DFT results

| Crystal | Symmetry | Method | Interband contribution to ε2 at 0.5 eV | Interband contribution to ε2 at 0.75 eV | Interband contribution to ε2 at 1 eV | Interband contribution to ε2 at 1.25 eV | Interband contribution to ε2 at 1.5 eV | Interband contribution to ε2 at 2 eV |
|---|---|---|---|---|---|---|---|---|
| orthorhombic AlHfNTi2 | Cmcm | DFT-r2SCAN | 33 | 29 | 21 | 19 | 19 | 18 |
| tetragonal Ba2NiO4 | I4/mmm | r2SCAN+U | 7.7 | 4.2 | 3.6 | 5.0 | 5.4 | 4.1 |
| orthorhombic AgGa2Mg4 | Cmmm | DFT-r2SCAN | 77 | 54 | 30 | 25 | 23 | 25 |
| Zr3RhPt2Zn2Al | Amm2 | DFT-r2SCAN | 97 | 44 | 24 | 17 | 17 | 26 |